When phosphorus segregated at the Cu(111)∥Al-terminated wz-AlN(0001) coincidence interface (most stable site, one solute atom per 0.72 nm², matched at 13:9 surface cells, rotated by 13.9°, AlN strained by -2.2% and -2.2%) is calculated with DFT (r2SCAN) (remark: an idealized interface, with no sites tried inside the AlN), the nearest Cu neighbour distance from the P solute is 2.48 Å, the nearest Al neighbour distance from the P solute is 2.48 Å, the Bader charge on the P solute atom is -0.98 e and the Voronoi volume of the P solute is 12.4 Å3.